DFT results

Calculations on a neutral Li interstitial in triclinic Li₂TlMnBr₆ (space group P-1) (30-atom host supercell) with GGA-PBEsol yield a net μ_spin per cell of 13 μB and a maximum local spin moment of 4.098 μB.
Calculations on cubic Rb₂ZrBr₆ (space group Fm-3m) with evGW0@r2SCAN yield a calculated direct gap Eg,dir of 5.544 eV.